Compound  Symmetry  Functional  Remark  Result  measured
VZn<sub>2</sub>PO<sub>6</sub>  R3, rhombohedral  r2SCAN+U  the magnetic order is undecided  net moment 0.20 μB/atom  -
LaAlH<sub>6</sub> (lanthanum aluminum hydride)  R-3m, rhombohedral  DFT-r2SCAN  -  density 3.69 g/cm³; energy above competing phases -52 meV/atom; cohesive energy 3.12 eV/atom  -
ZrSiSe (zirconium silicon selenide)  P4/nmm, tetragonal  DFT-r2SCAN  -  energy of formation -1.21 eV/atom  -
MgBr2  Fd-3m  r2SCAN+rVV10  -  density 3.85 g/cm³; energy above competing phases -928 meV/atom; cohesive energy 3.30 eV/atom  MgBr2 (P-3m1): density = 3.722 g/cm³, cohesive energy = 3.12 eV per atom (heats of formation)
anatase titania  -  DFT-HSE06  -  net moment 0.00 μB/atom  -
BeBrCl  Pmm2  DFT-HSE06  -  calculated band gap 5.09 eV  -
AlRbSiTe<sub>4</sub>  C2/c, monoclinic  r2SCAN+rVV10  -  calculated band gap 1.23 eV  -
TlLa3N  Pm-3m  DFT-r2SCAN  -  resistivity at 300 K of a square wire 8 nm wide in r2SCAN 58.9 μΩ cm  -
PbMgC<sub>2</sub>O<sub>6</sub>  R-3, rhombohedral  DFT-r2SCAN  -  electronic permittivity by r2SCAN 3.28  -
MoMn2B4  Immm  DFT-PBEsol  -  mean spin polarisation of a current that phonons alone scatter 33 %; largest spin polarisation along any direction of a current that phonons alone scatter 46 %; size of the mean spin polarisation of a current that phonons alone scatter 33 %; phonon-limited resistivity at 300 K along the best direction 11.41 μΩ cm  -
Cu<sub>2</sub>Si<sub>3</sub>P<sub>5</sub>  I-4m2, tetragonal  DFT-r2SCAN  -  volume 17.8 Å³/atom  -
LiTc<sub>2</sub>Rh<sub>3</sub> intermetallic  P-6m2, hexagonal  isotropic Eliashberg theory in PBEsol  -  superconducting temperature by isotropic Eliashberg theory 3.3 K  -
KCu<sub>3</sub>Se<sub>2</sub> (potassium copper selenide)  C2/m, monoclinic  DFT-HSE06  -  calculated band gap 1.05 eV  -
TaO2(ClO2)  P21  DFT-PBE  -  calculated band gap 2.32 eV  -
Na3PSe2S2  Fmm2  r2SCAN+rVV10  -  density 2.99 g/cm³; cohesive energy 3.30 eV/atom  -
CaPdAu<sub>2</sub> intermetallic  P4/mmm, tetragonal  DFT-r2SCAN  -  volume 18.4 Å³/atom  -
LiHg<sub>4</sub> intermetallic  Im-3m, cubic  DFT-r2SCAN  -  energy of formation -0.11 eV/atom  -
InSCl  P21/m  r2SCAN+rVV10, averaged at 300 K  -  mean hole mass 1.51 mₑ  -
CaYNiH5  P21/m  DFT-r2SCAN  -  density 3.97 g/cm³; energy above competing phases -1 meV/atom; cohesive energy 3.44 eV/atom  -
MgIr<sub>2</sub>Ga intermetallic  Fm-3m, cubic  a learned potential, quasi-harmonic to first order, on a structure that the potential relaxed and DFT didn't  -  mean linear thermal expansion at 300 K by a learned potential 8.7 10⁻⁶/K; mean linear thermal expansion from 300 to 1000 K by a learned potential 9.2 10⁻⁶/K; mean Grüneisen parameter at 300 K by a learned potential 1.95; thermal pressure coefficient at 300 K by a learned potential 5.29 MPa/K; thermal expansion along a at 300 K by a learned potential 8.7 10⁻⁶/K; thermal expansion along b at 300 K by a learned potential 8.7 10⁻⁶/K  -
K<sub>2</sub>SrCl<sub>4</sub> (potassium strontium chloride)  I-42d, tetragonal  r2SCAN+rVV10  -  density 2.73 g/cm³; energy above competing phases 10 meV/atom; cohesive energy 3.85 eV/atom  -
LaNiIn<sub>4</sub> intermetallic  Cmcm, orthorhombic  r2SCAN, from the Fermi surface  -  mean plasma frequency 4.14 eV  -
K<sub>4</sub>Ge<sub>2</sub>SiTe<sub>6</sub>  P-1, triclinic  DFT-r2SCAN  -  net moment 0.00 μB/atom  -
Ca<sub>2</sub>La<sub>3</sub>Ge<sub>3</sub> (calcium lanthanum germanide)  P6<sub>3</sub>/mcm, hexagonal  DFT-r2SCAN  -  root-mean-square Fermi velocity 3.43 10⁵ m/s  -